Cl4 Cs2 I2 Sn1 in #139 was studied in DFT-r2SCAN, where its static dielectric constant equals 6.8. Ag2 B1 Ga1 S1 Se3 in #1 was studied in DFT-r2SCAN, where its volume equals 21.0 Å³ per atom. Within HSE12s, FeSi in Pm-3m (+2% biaxial strain in the (110) plane, other dimensions held) is found to have a calculated band gap of 0.00 eV. Experimentally, unstrained FeSi (cubic, P213) has a band gap of 0.06 eV (approximate, below 100 K; gap closes at higher temperature). Co2 Fe3 Mn1 Ni2 in #21 was studied in DFT-r2SCAN (remark: doubtful: it relaxed to a cell whose proportions differ from the given one's by over 8%), where its density of states within about 0.4 eV of the Fermi level equals 0.644 states/eV per atom, its spin polarisation near the Fermi level equals -56.79 %, its highest zone-centre vibration of the computed cell equals 327.6 cm⁻¹, its largest spin moment on one atom equals 3.579 μB and its energy of mixing from Mn2CoNi and Fe2CoNi in the I-4m2 structure equals -10.67 meV/atom.